Simulation summary

When Cs2ZrO3 in Cmcm is calculated with G₀W₀@r²SCAN (with r²SCAN's spin-orbit coupling added), the calculated direct QP gap (G₀W₀+SOC) is 6.18 eV and the calculated E_g,dir − E_g (G0W0+SOC) is 0.05 eV.
When CdSbAs in C2 is calculated with G₀W₀@r²SCAN (with r²SCAN's spin-orbit coupling added), the calculated direct QP gap (G₀W₀+SOC) is 0.88 eV and the calculated E_g,dir − E_g (G0W0+SOC) is 0.28 eV.
When trilead tetraoxide in Pbam is calculated with G₀W₀@r²SCAN (with r²SCAN's spin-orbit coupling added), the calculated direct QP gap (G₀W₀+SOC) is 2.45 eV and the calculated E_g,dir − E_g (G0W0+SOC) is 0.35 eV.
We ran G₀W₀@r²SCAN (with r²SCAN's spin-orbit coupling added) on ordered CdGeAs1.5P0.5 in C2 and found that its calculated direct QP gap (G₀W₀+SOC) is 0.64 eV and its calculated E_g,dir − E_g (G0W0+SOC) is 0.00 eV.
We ran G₀W₀@r²SCAN (with r²SCAN's spin-orbit coupling added) on Cd3Te2S in P3m1 and found that its calculated direct QP gap (G₀W₀+SOC) is 0.96 eV and its calculated E_g,dir − E_g (G0W0+SOC) is 0.00 eV.
When BiSb3Se6 in P2_1/m is calculated with G₀W₀@r²SCAN (with r²SCAN's spin-orbit coupling added), the calculated direct QP gap (G₀W₀+SOC) is 0.87 eV and the calculated E_g,dir − E_g (G0W0+SOC) is 0.21 eV.
We ran G₀W₀@r²SCAN (with r²SCAN's spin-orbit coupling added) on PbZrO4 in I41/a and found that its calculated direct QP gap (G₀W₀+SOC) is 3.06 eV and its calculated E_g,dir − E_g (G0W0+SOC) is 0.00 eV.
We ran G₀W₀@r²SCAN (with r²SCAN's spin-orbit coupling added) on cubic boron monoarsenide and found that its calculated direct QP gap (G₀W₀+SOC) is 4.10 eV and its calculated E_g,dir − E_g (G0W0+SOC) is 2.10 eV.
When β-PbO in Pbcm is calculated with G₀W₀@r²SCAN (with r²SCAN's spin-orbit coupling added), the calculated direct QP gap (G₀W₀+SOC) is 3.42 eV and the calculated E_g,dir − E_g (G0W0+SOC) is 0.33 eV.
When SrLa2Se4 in I-42d is calculated with G₀W₀@r²SCAN (with r²SCAN's spin-orbit coupling added), the calculated direct QP gap (G₀W₀+SOC) is 3.08 eV and the calculated E_g,dir − E_g (G0W0+SOC) is 0.00 eV.
We ran G₀W₀@r²SCAN (with r²SCAN's spin-orbit coupling added) on In3AsP2 in Cc and found that its calculated direct QP gap (G₀W₀+SOC) is 0.99 eV and its calculated E_g,dir − E_g (G0W0+SOC) is 0.00 eV.
When Zn3SeS2 in Cc is calculated with G₀W₀@r²SCAN (with r²SCAN's spin-orbit coupling added), the calculated direct QP gap (G₀W₀+SOC) is 3.32 eV and the calculated E_g,dir − E_g (G0W0+SOC) is 0.00 eV.
When chalcopyrite lithium gallium ditelluride in I-42d is calculated with G₀W₀@r²SCAN (with r²SCAN's spin-orbit coupling added), the calculated direct QP gap (G₀W₀+SOC) is 2.81 eV and the calculated E_g,dir − E_g (G0W0+SOC) is 0.09 eV.
We ran G₀W₀@r²SCAN (with r²SCAN's spin-orbit coupling added) on Ruddlesden-Popper SrLa2Al2O7 and found that its calculated direct QP gap (G₀W₀+SOC) is 5.66 eV and its calculated E_g,dir − E_g (G0W0+SOC) is 0.27 eV.
We ran G₀W₀@r²SCAN (with r²SCAN's spin-orbit coupling added) on Bi6TeO12 in R-3 and found that its calculated direct QP gap (G₀W₀+SOC) is 3.80 eV and its calculated E_g,dir − E_g (G0W0+SOC) is 0.24 eV.
We ran G₀W₀@r²SCAN (with r²SCAN's spin-orbit coupling added) on BaSi2-type barium digermanide and found that its calculated direct QP gap (G₀W₀+SOC) is 1.23 eV and its calculated E_g,dir − E_g (G0W0+SOC) is 0.12 eV.